{"compound": "Mg7Zn4SnO12", "space_group": "No. 156", "system": "(20-21) surface plane", "method": "r2SCAN", "remark": "may be polar", "surface formation energy [J/m²]": 0.66}
{"compound": "Cu18Sc17TiO36", "space_group": "No. 164", "system": "(10-10) surface plane", "method": "r2SCAN", "ionisation energy [eV]": 3.47}
{"compound": "AsN9", "space_group": "No. 14", "system": "(011) surface plane", "method": "r2SCAN+rVV10", "ionisation energy [eV]": 7.14}
{"compound": "TaCo2B2", "space_group": "No. 12", "method": "r2SCAN", "remark": "the magnetic order is undecided", "largest atom-resolved magnetic moment [μ_B]": 0.89, "μ_0M_s [T]": 0.40, "magnitude of the spin polarization at the Fermi level [%]": 24, "FM stabilisation energy against the most favourable competing order [meV per magnetic atom]": 0.0}